At the r²SCAN level, Sb incorporated on the Ir sublattice (Sb_Ir) in tetragonal Ti₃IrO (space group I4/mcm) (1/8 substitution) shows a density of electronic states g(E) within roughly 0.4 eV on either side of the Fermi level of 0.755 states/eV per atom. At the r²SCAN level, Ti4Ir3 (space group P63/m) shows a formation energy from the elements of -0.79 eV/atom. At the B3PW91 level, monoclinic In₂ZrSe₃ (space group P2₁/m) shows a calculated largest spacing between adjacent energy levels near the Fermi level of 0.578 eV and a calculated HOMO-LUMO gap of 0.578 eV. According to GGA-PBEsol, orthorhombic La₂Zn₃Ga₄Sn (space group C222) has a density of electronic states g(E) within roughly 0.4 eV on either side of the Fermi level of 0.309 states/eV per atom. At the r²SCAN level, tetragonal FePdP (space group P4/nmm) shows a density of electronic states g(E) within roughly 0.4 eV on either side of the Fermi level of 0.865 states/eV per atom. At the MS-B86bl level, Co3PdNi (space group R3m) shows a calculated band gap of 0.00 eV. At the r²SCAN+rVV10 level, the (112̄0) face of rhombohedral MgLu₂TiO₆ (space group R3̄) (8.1 Å thick layer) shows a γ_surf of 1.44 J/m^2. At the r²SCAN level, monoclinic Cu₄Si₂Se₅S (space group Cm) shows a formation energy from the elements of -0.38 eV/atom. At the GGA-PBEsol level, the (0001) face of hexagonal AuAl (space group P6₃/mcm) (7.1 Å thick layer) shows a γ_surf of 1.09 J/m^2. At the r²SCAN-L level, Te incorporated on the S sublattice (Te_S) (site 2 of 4) in monoclinic Zr₂TiSnS₈ (space group P2/m) (1/16 substitution) (remark: doubtful: it includes the strain energy of another functional's geometry) shows a ΔE_sub of 1.22 eV. According to BEEF-vdW, the (010) face of monoclinic InGa₃AsSb₃ (space group Cm) (13.8 Å thick layer) has a work function φ of 4.44 eV. According to r²SCAN+rVV10, P substituting for N in Ca4Pd2N (space group I4/mmm) (1 in 5) has a density of electronic states g(E) within roughly 0.4 eV on either side of the Fermi level of 0.428 states/eV per atom. At the PBEsol+DMFT level, a neutral Ti vacancy in CrTi2ZrN4 (space group I4/mmm) (32-atom cell) shows a largest long-lived d-shell local moment in the paramagnetic state of 2.640 μB and a max. d-shell μ_inst of 2.991 μB. At the r²SCAN+D3(BJ)-ATM level, a neutral Pt antisite on the La site (Pt_La) (next to 2 Pt, 1 S and 3 Se) in triclinic La₆PtSe₃S₂ (space group P1̄) (supercell of 36 atoms) shows a density of electronic states g(E) within roughly 0.4 eV on either side of the Fermi level of 0.526 states/eV per atom. According to HSE, monoclinic Pb₄ZnSnHg₂Te₈ (space group C2/m) (remark: doubtful: it includes the strain energy of another functional's geometry) has a formation energy from the elements of -0.28 eV/atom. At the r²SCAN level, the (11-20) surface of Rb4SeTe (space group R-3m) (11.6 Å film) shows an electron affinity (EA) of 1.53 eV. At the HSE level, the (112̄0) face of rhombohedral KLaSSe (space group R3m) (4.3 Å thick layer) shows a calculated band gap of 3.67 eV. According to HSE, a neutral O interstitial in MgIn2Se4 (space group P-42m) (28-atom cell) has a calculated largest spacing between adjacent energy levels near the Fermi level of 1.987 eV and a calculated HOMO-LUMO gap of 1.987 eV. According to PET-MAD-S 1.6 (machine-learned potential), a neutral vacant Pt site (Va_Pt) in monoclinic Rh₆PtGa (space group C2/m) (32-site supercell, all Δμ = 0 relative to the elemental phases) has a defect formation enthalpy ΔH_f of 2.08 eV. According to r²SCAN, Ca6Zn5Ga (space group Cmmm) has a density of electronic states g(E) within roughly 0.4 eV on either side of the Fermi level of 0.572 states/eV per atom. At the r²SCAN level, the (001) face of filled beta-Mn-type Mo₃Pt₂N (6.8 Å thick layer) shows a work function φ of 4.65 eV. At the r²SCAN level, tetragonal Fe₅Co₂Rh (space group I4/mmm) shows a density of electronic states g(E) within roughly 0.4 eV on either side of the Fermi level of 0.340 states/eV per atom, a spin polarisation in the vicinity of the Fermi level of -20.76 %, a Hill shear modulus of 111.3 GPa, a Hill-averaged Young's modulus of 282.8 GPa, a maximum zone-centre vibrational frequency of the computational cell of 320.8 cm⁻¹ and a largest atomic spin magnetic moment of 3.085 μB. According to r²SCAN, a neutral Se interstitial (Seᵢ) in tetragonal PdNi₅Se₈ (space group I4̄m2) (28-site supercell, all Δμ = 0 relative to the elemental phases) has a defect formation enthalpy ΔH_f of 2.20 eV. At the r²SCAN+rVV10 level, a neutral Ga interstitial in ZnGa2SSe3 (space group P1) (35-atom cell) shows a calculated largest spacing between adjacent energy levels near the Fermi level of 1.772 eV and a calculated HOMO-LUMO gap of 0.000 eV. According to GGA-PBEsol, orthorhombic Ag₂Au₆Al (space group Immm) has a formation energy from the elements of -0.14 eV/atom. According to GGA-PBEsol, Ag incorporated on the Al sublattice (Ag_Al) in orthorhombic magnesium aluminium oxide (MgAl₂O₄) (space group Cmcm) (1/12 substitution) has a ΔE_sub of 9.18 eV. According to GGA-PBEsol, tetragonal Zr₂Ni₂Ag (space group P4/mbm) has a volume per atom of 16.1 Å³ per atom. At the vdW-DF2 level, the (100) surface of D022 TaNi3 (space group I4/mmm) (3.6 Å film) shows a density of electronic states g(E) within roughly 0.2 eV on either side of the Fermi level of 1.335 states/eV per atom. At the r²SCAN level, a neutral Al antisite on the Ru site (Al_Ru) (next to 8 Al, 1 Co and 5 Ru) in tetragonal Ru₂CoCu₂Al₅ (space group P4mm) (40-site supercell, all Δμ = 0 relative to the elemental phases) shows a defect formation enthalpy ΔH_f of 0.39 eV. According to HSE, Cu6Zn5Al (space group Cmmm) (remark: doubtful: it includes the strain energy of another functional's geometry) has a formation energy from the elements of -0.14 eV/atom. According to MS0, a sheet of HfZrS4 has an ionisation energy of 6.80 eV. According to GGA-PBEsol, the (110) surface of Fe4ZnGa (space group C2/m) (14.0 Å film) has a γ_surf of 2.71 J/m^2.